DFT results

Compound & System & Theory & Remark & Ea (from the adsorbed state) [eV] & Transition-state energy minus the sum of the isolated reactant energies [eV] & Ea,rev (from adsorbed products) [eV] & ΔE_overall (maximum of later-state minus earlier-state energy, incl. desorption) [eV] \\
\hline
a-SiO2 (1.4 free OH nm⁻²) & etch step (*O)3Si(OH) + HF(g) + HF(g) → (*O)3SiF + HF(g) + H2O(g) (HF replacing OH, with a second HF as the proton's relay), reaction site: Si, initial bonds to O: 1.62, 1.63, 1.65 and 1.66 Å, bond broken: 1.62 Å, cell area: 1.45 nm² & HSE06-D3(BJ)//r²SCAN+rVV10 & r2SCAN+rVV10 missed its lab check on barriers; a higher saddle may lie on the way; one patch of a glass that a learned potential made; one site of one small amorphous model; the surface is metastable, as it has a lower form & 1.04 & -0.23 & 0.60 & 1.05 \\